Calculated properties

formula & space group & system & functional & remark & result & experiment \\
\hline
WV & No. 227 & - & PBEsol+DMFT & - & maximum PM-phase persistent d-shell moment 0.219 Bohr magnetons; largest instantaneous d-electron local moment 1.851 Bohr magnetons; quasiparticle mass enhancement 1.201 & - \\
Al4Te2SeS & R3m & - & rVV10 & - & m$_{h}$* (harmonic average over directions) 0.351 m_e; VRH shear modulus G 16.78 GPa; Young's modulus (Voigt–Reuss–Hill average) 42.33 GPa; single-crystal elastic constant C11 79.90 GPa; single-crystal elastic constant C12 22.38 GPa & - \\
Fe$_{4}$Ir & No. 87 & +3% uniaxial strain parallel to [110] & DFT-r2SCAN & - & lowest zone-center optical phonon frequency (negative if imaginary) 159.7 cm⁻¹ & - \\
MgNi$_{2}$Ga & No. 194 & - & DFT-PBEsol & without LO-TO splitting & highest-frequency Γ mode without LO–TO splitting 336 cm⁻¹ & - \\
Au$_{5}$Sn & No. 5 & - & DFT-r2SCAN & - & E$_{f}$ -0.01 eV/atom & Au5Sn (ζ′, hcp, R32): formation enthalpy = -34.8 kJ/mol \\
Al$_{3}$GaPAs$_{2}$Sb & No. 1 & - & DFT-PBEsol & - & m$_{h}$* (harmonic average over directions) 0.208 m_e; VRH shear modulus G 38.41 GPa; Young's modulus (Voigt–Reuss–Hill average) 97.23 GPa; highest phonon frequency at q = 0 for the cell used in the calculation 395.0 cm⁻¹; alloy formation enthalpy from the I-4 parent compounds Ga$_{4}$PAs$_{2}$Sb and Al$_{4}$PAs$_{2}$Sb 2.875 meV atom⁻¹; VRH Poisson's ratio 0.266 & - \\
Ta$_{2}$W$_{2}$CN$_{3}$ & No. 156 & - & DFT-PBEsol & - & atomic volume 10.4 Å³ per atom & - \\
MgHg$_{3}$SeTe$_{3}$ & No. 8 & - & r²SCAN-L & - & E$_{f}$ -0.34 eV/atom & - \\